Simulation summary

crystal & space group & case & theory & remark & result \\
\hline
AlSc$_{2}$Si$_{2}$ & Immm & - & MACE-MPA-0 (machine-learned potential) & - & frequency of the lowest Γ-point optical mode (negative values denote imaginary frequencies) 143.8 1/cm \\
ordered Na$_{0.5}$Li$_{0.5}$AuPbTe$_{2}$ & P2 & [100] axis strained uniaxially by -1% & GGA-PBEsol & - & frequency of the lowest Γ-point optical mode (negative values denote imaginary frequencies) 26.63 1/cm \\
WAlO4 & C2/m & -2% biaxial strain in the (001) plane & PET-OMAD-S+D3(BJ) (machine-learned potential) & - & frequency of the lowest Γ-point optical mode (negative values denote imaginary frequencies) 131.9 1/cm \\
Li5Se & P-62m & - & GGA-PBEsol & - & frequency of the lowest Γ-point optical mode (negative values denote imaginary frequencies) 49.48 1/cm \\
B2 CuPd & - & -1.5% (111) biaxial strain & PET-OMAD-S (machine-learned potential) & - & frequency of the lowest Γ-point optical mode (negative values denote imaginary frequencies) 213.0 1/cm \\
Au$_{3}$RbSi & R3m & ε$_{biax}$ = +1.5% in the (11$\bar{2}$0) plane, all other strains zero & PET-OMat-S (machine-learned potential) & - & frequency of the lowest Γ-point optical mode (negative values denote imaginary frequencies) 32.80 1/cm \\
CoNb$_{2}$Ru$_{3}$ & R$\bar{3}$m & - & MACE-MPA-0 (machine-learned potential) & - & frequency of the lowest Γ-point optical mode (negative values denote imaginary frequencies) -68.91 1/cm \\
C$_{3}$Si$_{2}$Ti & P3m1 & - & PET-OMAD-S (machine-learned potential) & - & frequency of the lowest Γ-point optical mode (negative values denote imaginary frequencies) 124.5 1/cm; Tr(κ$_{L}$)/3 at 300 K 122.2 W/(m·K); lattice thermal conductivity perpendicular to the c axis at 300 K 151.2 W/(m·K); c-axis component of the lattice thermal conductivity tensor at 300 K 64.33 W/(m·K); average lattice thermal conductivity of the isotopically pure crystal at 300 K 137.9 W/(m·K) \\
AlSeSn & P4/nmm & - & r²SCAN & doubtful: it relaxed to a cell whose proportions differ from the given one's by over 8% & frequency of the lowest Γ-point optical mode (negative values denote imaginary frequencies) -71.27 1/cm \\
GaNb$_{5}$ & P2/m & [100] axis strained uniaxially by -1.5% & MACE-MPA-0 (machine-learned potential) & - & frequency of the lowest Γ-point optical mode (negative values denote imaginary frequencies) 94.63 1/cm \\
PPtRu & F$\bar{4}$3m & - & HSE & - & frequency of the lowest Γ-point optical mode (negative values denote imaginary frequencies) 228.4 1/cm \\
Cu$_{2}$Pt & Cmcm & - & GGA-PBEsol & - & frequency of the lowest Γ-point optical mode (negative values denote imaginary frequencies) 101.0 1/cm \\
MoFe2Rh & I4/mmm & - & GGA-PBEsol & - & frequency of the lowest Γ-point optical mode (negative values denote imaginary frequencies) 140.9 1/cm \\
BiInO$_{6}$Sr$_{2}$ & C2/m & - & MACE-MPA-0 (machine-learned potential) & - & frequency of the lowest Γ-point optical mode (negative values denote imaginary frequencies) 60.19 1/cm \\
Co$_{2}$Si & P$\bar{6}$2m & - & GGA-PBEsol & - & frequency of the lowest Γ-point optical mode (negative values denote imaginary frequencies) 108.3 1/cm \\
AuSeCl & P-1 & - & r2SCAN+D3(BJ) & - & frequency of the lowest Γ-point optical mode (negative values denote imaginary frequencies) 49.21 1/cm \\
Hf$_{2}$InZr & P4/mmm & - & AM05 & - & frequency of the lowest Γ-point optical mode (negative values denote imaginary frequencies) 81.02 1/cm \\
S$_{2}$Se$_{2}$SnTi & P$\bar{3}$m1 & - & rVV10 & - & frequency of the lowest Γ-point optical mode (negative values denote imaginary frequencies) -64.13 1/cm \\
K$_{2}$LaO$_{4}$Y & P2/m & - & r²SCAN & - & frequency of the lowest Γ-point optical mode (negative values denote imaginary frequencies) 86.83 1/cm; average high-frequency dielectric constant 3.414; direction-averaged n(0) 1.848 \\
Y2RuNiZn & Imm2 & - & HSE & - & frequency of the lowest Γ-point optical mode (negative values denote imaginary frequencies) 88.10 1/cm \\
HfSe & I4$_{1}$md & - & GGA-PBEsol & - & frequency of the lowest Γ-point optical mode (negative values denote imaginary frequencies) 110.7 1/cm \\
MgNa$_{2}$STe$_{2}$Zn & Cm & - & PET-OMAD-S (machine-learned potential) & - & frequency of the lowest Γ-point optical mode (negative values denote imaginary frequencies) 46.54 1/cm \\
Te$_{2}$Zr & R$\bar{3}$m & - & rVV10 & - & frequency of the lowest Γ-point optical mode (negative values denote imaginary frequencies) 94.29 1/cm \\
Pb$_{4}$SSe$_{4}$Zn & Imm2 & - & GGA-PBEsol & - & frequency of the lowest Γ-point optical mode (negative values denote imaginary frequencies) -102.6 1/cm \\
RbCsAg3AuAs2 & Cm & - & GGA-PBEsol & - & frequency of the lowest Γ-point optical mode (negative values denote imaginary frequencies) 32.52 1/cm \\
Ca2PtAuP2 & P-6m2 & +4.5% biaxial strain in the (001) plane & r²SCAN & - & frequency of the lowest Γ-point optical mode (negative values denote imaginary frequencies) 40.45 1/cm \\
Cl$_{4}$CuSc & I$\bar{4}$ & - & PET-OMAD-S (machine-learned potential) & - & frequency of the lowest Γ-point optical mode (negative values denote imaginary frequencies) 57.78 1/cm \\
AlBr$_{6}$CdRb & P312 & - & GGA-PBEsol & - & frequency of the lowest Γ-point optical mode (negative values denote imaginary frequencies) 33.47 1/cm; average high-frequency dielectric constant 3.210; direction-averaged n(0) 1.792; birefringence (n$_{e}$ − n$_{o}$) -0.179 \\
Ca$_{3}$GeO & Imma & +2.25% (001) biaxial strain & vdW-DF-cx & - & frequency of the lowest Γ-point optical mode (negative values denote imaginary frequencies) 31.19 1/cm \\
Cu$_{2}$GeHgS$_{2}$Se$_{2}$ & Fmm2 & - & r²SCAN & - & frequency of the lowest Γ-point optical mode (negative values denote imaginary frequencies) 34.07 1/cm; Tr(κ$_{L}$)/3 at 300 K 1.523 W/(m·K); average lattice thermal conductivity of the isotopically pure crystal at 300 K 1.530 W/(m·K) \\
CGe$_{3}$Si$_{2}$ & Imm2 & under 5 GPa & GGA-PBEsol & - & frequency of the lowest Γ-point optical mode (negative values denote imaginary frequencies) 77.41 1/cm \\
AlKTe$_{2}$ & C2 & - & r²SCAN & - & frequency of the lowest Γ-point optical mode (negative values denote imaginary frequencies) 29.02 1/cm; average high-frequency dielectric constant 3.863; direction-averaged n(0) 1.966 \\